Simulation summary

With r2SCAN, we obtain for an excess helium atom in a-Ru50Ta50 (mean over cells) (remark: not checked against measurements; a site's energy may be too low, if the glass itself settled; a learned potential made the glass) a zero-point correction to the solution energy at the most stable site (from He gas) of 0.09 eV and a zero-point correction to the activation energy of diffusion of -0.02 eV.